First-principles data

Formula; Symmetry; System; Theory; avg. surface energy γ_s [J m⁻²]; Average of the principal surface stresses (mean of both faces, tension positive) [N/m]
LaScSi; I4/mmm; (103) surface, ending in Sc over Si and, on the other side, ending in Si over La; r²SCAN; 1.25; 0.8
Zr5C4O (10-11) surface; R-3m; top layer a half layer of C, then Zr and O and, on the other side, top layer a half layer of C, then Zr, C, Zr, C, Zr and C; r²SCAN; 2.87; -0.5